Calculated properties

When N2Sb3Sr2Y4 [No. 139] is calculated with r2SCAN+rVV10, the Y 4d PDOS per atom integrated over occupied states is 1.8, the normalized first moment of the occupied Y 4d projected density of states about E_F is -3.05 eV, the Sb 5s PDOS per atom integrated over occupied states is 1.6, the normalized first moment of the occupied Sb 5s projected density of states about E_F is -9.68 eV, the Sb 5p PDOS per atom integrated over occupied states is 4.3 and the normalized first moment of the occupied Sb 5p projected density of states about E_F is -2.80 eV.
We ran r2SCAN on Ni9Sc2Sn [No. 123] and found that its scandium site moment is -0.07 Bohr magnetons.